Computed values

| compound | case | theory | remark | result |
|---|---|---|---|---|
| a free-standing (101) film of 6 cation layers cut from tetragonal (P42/nmc) Hf0.5Zr0.5O2 | indexed on a 3.6 × 3.6 × 5.2 Å cell, Hf and Zr in alternate planes, with 2 H2O taken up on each face, doped with 1 La for Hf and 1 interstitial H per 45 Å² cell, dopants in the outermost cation layer at the face with the higher vacuum level before doping | LDA on r2SCAN+rVV10 geometries | not checked against measurements | solution energy (taking up hexagonal La2O3 and H2O and giving off monoclinic HfO2) -1.747 eV per La |
| anatase TiO2 (101) (bulk I41/amd, free-standing slab, 6 cation layers) | 2×1 in-plane supercell, bare slab, 1 La replacing Ti plus 1 F replacing O in a 39 Å² cell, dopants one cation layer below the surface | PBEsol on r2SCAN+rVV10 geometries | not checked against measurements | solution energy (taking up hexagonal La2O3 and HF and giving off rutile TiO2 and H2O) 0.678 eV per La; change on doping in the vacuum-level step (face near the dopants minus far face) -0.59 eV |
| a free-standing (010) film of 6 cation layers cut from polar orthorhombic (Pca21) ZrO2 | polar axis c, 2×1 cell, bare, doped with 2 La for Zr and 1 O vacancy per 54 Å² cell, dopants in the middle layers | one-shot HSE06 on r2SCAN+rVV10 orbitals and geometries | not checked against measurements; the doped film is only metastable | solution energy (taking up hexagonal La2O3 and giving off monoclinic ZrO2) -0.039 eV per La |